- Se$_{2}$Sn [No. 166]: HSE calculated electronic band gap 1.0 eV; vs experiment: Se2Sn (CdI2 type, P-3m1): band gap 1.03 eV (single crystal, 77 K, indirect, forbidden transitions, phonon energy ignored, optical absorption edge)
- AgGaGeS4 [I-4]: HSE calculated smallest direct gap 3.225 eV; vs experiment: AgGaGeS4 (Fdd2): band gap 2.83 eV
- Cd2OS [P3m1], at 0.5 GPa: optPBE-vdW volume per atom 21 A^3/atom
- AsBaFe$_{2}$P [No. 107]: PBEsol+DMFT highest long-lived on-site d-electron moment in the paramagnetic (PM) phase 0.285 μB, instantaneous d-shell moment (maximum over sites) 1.763 μB, quasiparticle mass enhancement 1/Z 1.458
- GeMgN$_{2}$ [No. 122]: GGA-PBEsol electron band mass 0.23 m_e
- YLaRu2Sn2 [P4mm]: LDA volume per atom 23 A^3/atom
- ordered InP$_{0.5}$Sb$_{0.5}$ [No. 26]: PET-OMat-S (machine-learned potential) Voigt–Reuss–Hill shear modulus 23.36 GPa, VRH Young's modulus 59.71 GPa, ν$_{H}$ 0.278, empirical Vickers hardness estimate 3.528 GPa, v$_{L}$ (polycrystal) 3.864 km/s, aggregate shear-wave velocity V$_{S}$ 2.143 km/s
- CuOSeY [No. 129], under 5 GPa pressure: N12 (remark: without LO-TO splitting) highest optical phonon frequency at Γ 547 cm-1
- AlPdPt$_{2}$Ti$_{3}$Zn$_{2}$ [No. 38]: r²SCAN formation enthalpy -0.8 eV atom⁻¹
- Br$_{6}$CaCdInNa [No. 146]: GGA-PBEsol ε(0) 11
- Ga$_{2}$InZr [No. 123]: LDA volume per atom 18 A^3/atom
- BeHgS2 [P-4m2], -1.5% uniaxial strain along [001]: GGA-PBEsol strain energy 0.889 meV per atom, longitudinal stress in uniaxial tension (+) or compression (−) -0.950 GPa
- AgRhW$_{2}$ [No. 25]: mBEEF formation enthalpy 0.3 eV atom⁻¹
- Ca$_{6}$HfO$_{8}$ [No. 225]: HSE lowest optical-branch frequency at the BZ center (negative for an imaginary mode) 119.4 cm-1
- Al$_{2}$As$_{2}$GaSb [No. 1]: LDA electron band mass 0.09 m_e
- AlMgNi$_{2}$ [No. 123], under uniaxial strain of +0.75% in the [110] direction: GGA-PBEsol density of states within about 0.2 eV of the Fermi energy 0.538 states/eV per atom, Fermi velocity averaged over the Fermi surface 4.904 10⁵ m/s, strain energy 0.182 meV per atom, longitudinal stress in uniaxial tension (+) or compression (−) 1.037 GPa